First-principles data

[vdW-DF-cx] Zr3RuZn2(10-10) [#164], 15.9 Å thin film: electron work function = 2.99 eV
[LDA] LaAg2Sn2(100) [#139], 4.5 Å thin film: electron work function = 4.30 eV
[r²SCAN] Mg3Pd2In(110) [#123], 6.6 Å thin film: electron work function = 3.99 eV
[GGA-PBEsol] Ti6O(010) [#65], 8.1 Å thin film: electron work function = 3.56 eV
[GGA-PBEsol] SrPd2Si2, (100) film, about 8 Å thick, with Zn for the outermost Pd: electron work function = 3.83 eV
[r2SCAN+rVV10] MgYNiCu(110) [#216], 6.9 Å thin film: electron work function = 3.46 eV
[GGA-PBEsol] Fe3Ga2(10-11) [#166], 8.3 Å thin film: electron work function = 4.44 eV
[r²SCAN] Pt6Ni5Si(010) [#65], 17.3 Å thin film: electron work function = 5.17 eV
[HSE] La6GaSn2 [P-62m], (10-10) surface, 7.1 Å film: electron work function = 2.73 eV
[HSE] LaRhGe(110) [#109], 7.6 Å thin film: electron work function = 3.45 eV
[r²SCAN] MgY2S3(100) [#139], 7.6 Å thin film: electron work function = 2.95 eV
[mTASK] ZrTi3Te8 [#166], sheet, N = 3 layers: electron work function = 4.60 eV
[GGA-PBEsol] Nb2CN [Cmc21], (110) surface, 4.1 Å film: electron work function = 3.00 eV
[r²SCAN] Pd5Sn(100) [#65], 8.0 Å thin film: electron work function = 4.82 eV
[GGA-PBEsol] SnPtO4(100) [#65], 16.3 Å thin film: electron work function = 7.02 eV
[HSE] Ti4WGe3 [I4/mcm], (101) surface, 9.0 Å film: electron work function = 3.95 eV
[HSE] HfZr2Co3(10-10) [#164], 7.7 Å thin film (remark: doubtful): electron work function = 3.60 eV
[GGA-PBEsol] TiMn2S6, neutral Mn-site vacancy (V_Mn) in a sheet, 27 atoms per supercell: electron work function = 5.67 eV
[GGA-PBEsol] ScAu4(001) [#87], 4.0 Å thin film: electron work function = 4.51 eV
[r²SCAN] UCo(110) [#199], 13.2 Å thin film: electron work function = 3.36 eV
[r²SCAN] Ta4Mn(101) [#87], 8.6 Å thin film: electron work function = 3.54 eV
[HSE] Nb2W2Mo3(100) [#12], 9.9 Å thin film: electron work function = 3.93 eV
[HSE] MgLaPd2Ge2(10-10) [#164], 7.5 Å thin film: electron work function = 4.54 eV
[r²SCAN] PdZn5(10-10) [#189], 12.2 Å thin film: electron work function = 4.03 eV
[r2SCAN+SOC] MoCo5(10-10) [#189], 7.5 Å thin film: electron work function = 4.53 eV
[r²SCAN] Nb2CSSe, neutral Nb vacancy (6-fold site) in a sheet, 35-atom cell (remark: doubtful): electron work function = 5.36 eV
[HSE] Rh6Zn5B(001) [#71], 18.4 Å thin film: electron work function = 4.65 eV
[GGA-PBEsol] Mn2Fe5Co [I4mm], (100) surface, 3.9 Å film (remark: doubtful): electron work function = 4.87 eV
[r²SCAN] YZn2Ga(10-10) [#194], 3.7 Å thin film: electron work function = 3.36 eV
[optB86b-vdW] Sc2TaNbGe2, (001) film, ~15 Å thick, outermost Sc replaced by Zr: electron work function = 3.13 eV
[r²SCAN] Hf3Au5(110) [#123], 7.4 Å thin film: electron work function = 4.42 eV
[vdW-DF3-opt1] Sc2SiTe(10-10) [#166], 6.8 Å thin film: electron work function = 3.43 eV